At the r²SCAN+SOC level, electrons in SrYCuTe2Se in Cmcm (remark: The undoped crystal's own electrons and holes change the coefficient by 10 μV/K or more up to 10¹⁸ per cm³ at 900 K, and the second set's often at heavier doping and lower temperature too. Those values hang on the gap, and on giving electrons and holes the same relaxation time. r2SCAN usually makes a gap too narrow. HSE06 gives these bands a gap of 1.10 eV) shows a Seebeck coefficient at 300 K (doping 1e+18 per cm³) of -417 μV/K, a Seebeck coefficient at 300 K (doping 1e+19 per cm³) of -225 μV/K and a Seebeck coefficient at 300 K (doping 1e+20 per cm³) of -76 μV/K.
According to r²SCAN+rVV10, Ag3TaTe4 in P-43m (at 300 K) has a lattice thermal conductivity of 2.3 W/(m K), an isotopically pure lattice thermal conductivity of 2.4 W/(m K), a lattice thermal conductivity in 100 nm grains of 1.2 W/(m K), a lattice thermal diffusivity of 1.9 mm²/s, an isochoric heat capacity of 1.25 MJ/(m³ K) and a heat capacity weighted anharmonic linewidth percent of frequency of 2.1.
According to r2SCAN, LaMoN3 in R3c, #161 has a largest shear thickness coupling k2 of 54.0 %, a largest clamped film e31f of 8.86 C/m² and a largest harvesting figure of 64.0 GPa.
At the r2SCAN level, Al4O15Sc2Sr6 in C2, #5 shows a mean phonon frequency (Sr) of 133 cm-1, a mean phonon frequency (Sc) of 294 cm-1, a mean phonon frequency (Al) of 496 cm-1 and a mean phonon frequency (O) of 411 cm-1.
At the r²SCAN+SOC level, electrons in AlGeP in P3m1, #156 (remark: The undoped crystal's own electrons and holes change the coefficient by 10 μV/K or more up to 10¹⁸ per cm³ at 900 K, and the second set's often at heavier doping and lower temperature too. Those values hang on the gap, and on giving electrons and holes the same relaxation time. r2SCAN usually makes a gap too narrow. HSE06 gives these bands a gap of 1.20 eV) shows a Seebeck coefficient at 900 K (doping 1e+18 per cm³) of -569 μV/K, a Seebeck coefficient at 900 K (doping 1e+19 per cm³) of -476 μV/K, a Seebeck coefficient at 900 K (doping 1e+20 per cm³) of -284 μV/K and a Seebeck coefficient at 900 K (doping 1e+21 per cm³) of -121 μV/K.
At the HSE06+SOC level, CaS2Sn in P21/m, #11 shows a undoped Seebeck coefficient with scattering by density of states (600 K) of -16 μV/K and a undoped Seebeck coefficient with scattering by density of states (900 K) of 66 μV/K.
According to r²SCAN+U and HSE06, F2MnNiO2 in P2/c, #13 has a static permittivity of 8.8.
At the r²SCAN+U and HSE06 level, Ga2MgMnO6 in R3, #146 (remark: signs depend on the cell's orientation) shows a piezoelectric strain coefficient (d11) of -2.3 pC/N, a piezoelectric strain coefficient (d14) of 1.8 pC/N, a piezoelectric strain coefficient (d15) of -2.5 pC/N, a piezoelectric strain coefficient (d22) of -0.6 pC/N, a piezoelectric strain coefficient (d31) of -0.7 pC/N and a piezoelectric strain coefficient (d33) of 0.4 pC/N.